Computed values

| Crystal | Space group | Functional | Remark | Result |
|---|---|---|---|---|
| FeHf2Si2 | C2/m, #12 | r2SCAN | - | dNN(Fe–Si) 2.25 Å; dNN(Hf–Si) 2.68 Å |
| AsMgNTh | R-3m, #166 | r2SCAN | - | me* 0.51 m₀ |
| BrF6O2Sb | P2/c, #13 | r2SCAN+rVV10 | - | average QTAIM charge of Sb 3.40 e; average QTAIM charge of Br 2.16 e; average QTAIM charge of O -0.68 e; average QTAIM charge of F -0.70 e |
| AsBiSe | Pnma, #62 | r2SCAN+rVV10 | - | elastic stiffness constant C11 50.9 GPa; elastic stiffness constant C12 31.8 GPa; elastic stiffness constant C13 11.9 GPa; elastic stiffness constant C22 110 GPa; elastic stiffness constant C23 16.5 GPa; elastic stiffness constant C33 58.4 GPa |
| diphosphorus trisulfide (P2S3) | P21/c, #14 | r2SCAN+rVV10 | - | pressure coefficient of the band gap dE_g/dP -121 meV/GPa; calculated volumetric deformation potential of the energy gap 1.64 eV; calculated dE_g^dir/d ln V 0.38 eV; hydrostatic bulk modulus 13.6 GPa |
| C9H3F5O2 | P-1, #2 | r2SCAN+rVV10 | - | average QTAIM charge of C 0.54 e; average QTAIM charge of H 0.30 e; average QTAIM charge of O -1.23 e; average QTAIM charge of F -0.67 e |
| PdS2SeY4 | P2/m, #10 | r2SCAN | - | dNN(Y–S) 2.77 Å; dNN(Y–Pd) 2.82 Å; dNN(Y–Se) 2.88 Å |
| HfNiRu2B | P4/mmm | r2SCAN | - | average QTAIM charge of Hf 1.77 e; average QTAIM charge of Ni -0.23 e; average QTAIM charge of Ru -0.62 e; average QTAIM charge of B -0.30 e |
| Rb2SbTbTe4 | P2/m, #10 | r2SCAN+rVV10 | - | dNN(Sb–Te) 3.09 Å; dNN(Tb–Te) 3.10 Å; dNN(Rb–Te) 3.62 Å |
| GaIr2Zn | P4/mmm, #123 | r2SCAN | - | dNN(Ir–Ga) 2.61 Å; dNN(Ir–Zn) 2.61 Å |
| Mg3Pd2Ga4 | C2/m | r2SCAN | - | elastic stiffness constant C44 27.8 GPa; elastic stiffness constant C55 59.4 GPa; elastic stiffness constant C66 35.0 GPa; elastic stiffness constant C15 -18.8 GPa; elastic stiffness constant C25 -16.6 GPa; elastic stiffness constant C35 -8.8 GPa |
| Ga7In3 | C2/m, #12 | r2SCAN | - | formation energy 0.09 eV atom⁻¹ |
| leonardsenite (MgAlF5·2H2O) | - | r2SCAN | - | pressure coefficient of the band gap dE_g/dP 36.4 meV/GPa; calculated volumetric deformation potential of the energy gap -2.53 eV; calculated dE_g^dir/d ln V -2.76 eV; hydrostatic bulk modulus 69.4 GPa |
| GeLaRh | P21/c, #14 | r2SCAN | - | abs. cross section per particle volume (small sphere in water, 400–700 nm) 19 μm²/μm³; abs. cross section per particle volume (small sphere in water, 700–1350 nm) 5.6 μm²/μm³ |
| Au2GeTe3 | Cmc21 | r2SCAN+rVV10 | - | atomic volume 29.9 Å³/atom |
| NiNpO8Sn2 | Cmmm, #65 | r2SCAN+U | - | net magnetic moment μ 0.00 μB per atom |
| As4Hf3Pt3 | I-43d, #220 | r2SCAN | - | shear modulus 42.5 GPa; Young's modulus 117 GPa; negative ratio of transverse to axial strain 0.38; D_calc 12.9 g cm⁻³; hydrostatic bulk modulus 160 GPa; Ranganathan–Ostoja-Starzewski anisotropy index 0.46 |
| CaCs2HgSb2 | Ibam, #72 | r2SCAN+rVV10 | - | electric field gradient Vzz at Cs -4.47 ×10²¹ V/m²; quadrupole asymmetry parameter for cesium 0.33; magnitude of the Cs quadrupole coupling constant 0.371 MHz; frequency of the uppermost Cs NQR line 0.079 MHz; electric field gradient Vzz at Ca 1.92 ×10²¹ V/m²; quadrupole asymmetry parameter for calcium 0.80 |
| CaInIrO6 | P-31c, #163 | r2SCAN | metallic, and in good metals electrons carry most of the heat | K/μ 2.22; longitudinal sound velocity 5.03 km s⁻¹; transverse speed of sound 2.67 km s⁻¹; mean acoustic wave velocity 2.98 km s⁻¹; ΘD 374 K; glass limit of κ_lat 1.0 W m⁻¹ K⁻¹ |
| AuPd4Te8 | R-3m, #166 | r2SCAN+rVV10 | - | average interband dielectric loss factor ε″ over the 800–2500 nm band 39 |
| Fe2I5Ra4S4 | I4/m, #87 | r2SCAN+rVV10 | - | net magnetic moment μ 0.00 μB per atom |
| Al2BaGe2La | P-3m1, #164 | r2SCAN | - | electric field gradient Vzz at Ge -1.40 ×10²¹ V/m²; quadrupole asymmetry parameter for germanium 0.00; magnitude of the Ge quadrupole coupling constant 6.62 MHz; frequency of the uppermost Ge NQR line 1.10 MHz |
| Co2FeY | R-3m, #166 | r2SCAN | - | Y 4d PDOS per atom integrated over occupied states 2.3; Y 4d-band center vs. EF (occupied states) -2.39 eV; Fe 3d PDOS per atom integrated over occupied states 6.7; Fe 3d-band center vs. EF (occupied states) -2.84 eV; Co 3d PDOS per atom integrated over occupied states 7.8; Co 3d-band center vs. EF (occupied states) -2.31 eV |
| AlNi6Ta | P4/mmm, #123 | r2SCAN | - | density of states at the Fermi level with spin-orbit coupling 0.13 per eV per atom; cohesive energy Ec including the spin-orbit interaction 5.23 eV atom⁻¹ |
| CdF8K3Tl3 | R-3m, #166 | r2SCAN+SOC | - | magnitude of the valence-band spin splitting 0.00 meV; spin-splitting parameter α of the valence band 0.00 eV Å; spin splitting ΔCB 0.00 meV; conduction band spin splitting parameter αc 0.00 eV Å |
| CdI2-type nickel dioxide | - | GW (G0W0 from r2SCAN) | - | calculated bandgap energy 1.89 eV |
| LiBaTmTe3 | Cmcm | r2SCAN+rVV10 | 4f levels left out | calculated bandgap energy 1.21 eV |
| AgLa | Cmcm, #63 | r2SCAN | - | hyperbolic window width 0.00 eV; average interband dielectric loss factor ε″ over the 800–2500 nm band 41 |
| Ca3Pt2Sr2 | C2/m, #12 | r2SCAN | - | shear modulus 15.3 GPa; Young's modulus 39.3 GPa; negative ratio of transverse to axial strain 0.28; D_calc 5.19 g cm⁻³; hydrostatic bulk modulus 28.4 GPa; Ranganathan–Ostoja-Starzewski anisotropy index 1.4 |
| Ag2EuTe2 | P-3m1, #164 | r2SCAN+rVV10 | - | average QTAIM charge of Ag 0.16 e; average QTAIM charge of Eu 1.38 e; average QTAIM charge of Te -0.85 e |
| B2Pt7Sr3 | R-3m, #166 | r2SCAN | - | Sr 4d PDOS at EF (states/eV/Sr atom) 0.15; Pt 5d PDOS at EF (states/eV/Pt atom) 0.11; B 2p PDOS at EF (states/eV/B atom) 0.18 |
| FeMgY3 | C2/m, #12 | r2SCAN | - | dNN(Fe–Fe) 2.37 Å; dNN(Y–Fe) 2.88 Å; dNN(Mg–Mg) 3.33 Å |